Computed values

With r2SCAN+DMFT at 600 K with a fixed double counting, we obtain for HfCrP (space group No. 62) (double counting: fixed, bands: r2scan, kelvin: 600) a magnetic ions' share of the states at the poorer edge of the gap by DMFT, taken as 0 if there is no gap or a wide band sets it of 0.00 %.
With r2SCAN+DMFT at 600 K with a fixed double counting, we obtain for CaFeC₂ (space group No. 38) (double counting: fixed, bands: r2scan, kelvin: 600) a magnetic ions' share of the states at the poorer edge of the gap by DMFT, taken as 0 if there is no gap or a wide band sets it of 0.00 %.